With r²SCAN, we obtain for Ba3Si3ON5Cl in Cc a per-atom electron population of the occupied Ba(5p) states of 5.9, a normalized first moment of the occupied Ba 5p projected density of states about the VBM of -12.60 eV, a per-atom electron population of the occupied Si(3p) states of 1.1, a normalized first moment of the occupied Si 3p projected density of states about the VBM of -5.05 eV, a per-atom electron population of the occupied O(2p) states of 5.2 and a normalized first moment of the occupied O 2p projected density of states about the VBM of -5.22 eV.